Computed values

BLYP gives ULa<sub>2</sub>O<sub>6</sub>(11-20) [P-3m1] (3.9 Å thick layer) a surface energy of 0.46 J/m^2.